{"formula": "Ni₂Mo₃Nb₄", "sg": "P3̄m1", "xc": "HSE06", "density of states within about 0.2 eV of the Fermi level [states/eV per atom]": 0.825}
{"formula": "Fe2CoPd3Ni2", "sg": "R3m", "case": "at 6 GPa", "xc": "PBEsol", "density of states within about 0.2 eV of the Fermi level [states/eV per atom]": 0.982, "spin polarisation near the Fermi level [%]": -56.90, "largest spin moment on one atom [μB]": 2.779}
{"formula": "Zn₃Au₅", "sg": "P4/mmm", "case": "ε_biax = +1% in the (001) plane", "xc": "HSE03+SOC", "density of states within about 0.2 eV of the Fermi level [states/eV per atom]": 0.198}
{"formula": "Sc3Pd", "sg": "Cmcm", "case": "on the lattice of Sc3Ni", "xc": "r2SCAN", "density of states within about 0.2 eV of the Fermi level [states/eV per atom]": 1.324}
{"formula": "CoCuMn₂Se₄", "sg": "P4̄2m", "xc": "LDA+SOC", "remark": "doubtful", "density of states within about 0.2 eV of the Fermi level [states/eV per atom]": 0.853, "largest spin moment on one atom [μB]": 3.316, "largest orbital moment on one atom, in size [μB]": 0.119}
{"formula": "rutile-type RuO₂", "case": "ε_biax = -1% in the (001) plane", "xc": "r²SCAN+rVV10", "density of states within about 0.2 eV of the Fermi level [states/eV per atom]": 0.490}
{"formula": "AlCuCo", "sg": "I4mm", "case": "uniaxial strain ε = +1.5% along [100]", "xc": "WC", "density of states within about 0.2 eV of the Fermi level [states/eV per atom]": 0.477, "mean Fermi velocity [10⁵ m/s]": 3.896}
{"formula": "CaOsN3", "sg": "Cmcm", "xc": "PBEsol", "density of states within about 0.2 eV of the Fermi level [states/eV per atom]": 0.409}
{"formula": "LiGe2", "sg": "R-3m", "xc": "SCAN+rVV10", "density of states within about 0.2 eV of the Fermi level [states/eV per atom]": 0.334, "mean Fermi velocity [10⁵ m/s]": 7.089}
{"formula": "Ni₂W", "sg": "Cmcm", "xc": "BLYP", "density of states within about 0.2 eV of the Fermi level [states/eV per atom]": 0.735}
{"formula": "Ag", "case": "ε_biax = +0.75% in the (110) plane", "xc": "PBEsol", "density of states within about 0.2 eV of the Fermi level [states/eV per atom]": 0.264, "mean Fermi velocity [10⁵ m/s]": 14.17, "energy relative to the unstrained cell [meV/atom]": 0.887, "mean in-plane stress, positive in tension [GPa]": 1.315}
{"formula": "AlWS₄", "sg": "Cmmm", "xc": "r2SCAN", "density of states within about 0.2 eV of the Fermi level [states/eV per atom]": 0.580}
{"formula": "CoRhMnSi", "sg": "F4̄3m", "case": "ε_biax = -3% in the (001) plane", "xc": "r2SCAN", "density of states within about 0.2 eV of the Fermi level [states/eV per atom]": 0.237, "mean Fermi velocity [10⁵ m/s]": 6.488, "spin polarisation near the Fermi level [%]": 96.21, "largest spin moment on one atom [μB]": 3.503, "orbital moment of the most magnetic element [μB]": 0.017, "energy relative to the unstrained cell [meV/atom]": 20.61}
{"formula": "InTiSc₂", "sg": "P4/mmm", "case": "cell parameters taken from Sc₂ZrIn", "xc": "LDA", "density of states within about 0.2 eV of the Fermi level [states/eV per atom]": 1.224, "mean Fermi velocity [10⁵ m/s]": 2.598}
{"formula": "Hf3Zr2N4", "sg": "C2/m", "case": "at 7.5 GPa", "xc": "PBEsol", "density of states within about 0.2 eV of the Fermi level [states/eV per atom]": 0.360}
{"formula": "Au3Mg4", "sg": "I4/mmm", "xc": "PBEsol+SOC", "density of states within about 0.2 eV of the Fermi level [states/eV per atom]": 0.328}